First-principles data

Compound & Space group & System & Functional & Result \\
\hline
TiGeO4 & Cmmm, #65 & -2% biaxial strain in the (100) plane & PW91 & energy relative to the unstrained structure 16.20 meV atom⁻¹; average in-plane stress (tensile positive) -12.69 GPa \\
Hg6SSe2Te3 & P3m1, #156 & +5.4% shear strain between [0001] and [1-100] & r2SCAN & energy relative to the unstrained structure 3.470 meV atom⁻¹; shear stress 0.647 GPa \\
NiCu3 & R-3m, #166 & +1% biaxial strain in the (0001) plane, other dimensions held & MEAM (force field) & energy relative to the unstrained structure 2.551 meV atom⁻¹; average in-plane stress (tensile positive) 3.430 GPa \\
CdZnTe2 & P-4m2, #115 & -1.5% uniaxial strain along [100] & PBEsol & energy relative to the unstrained structure 1.208 meV atom⁻¹; σ (uniaxial, tension positive) -0.772 GPa \\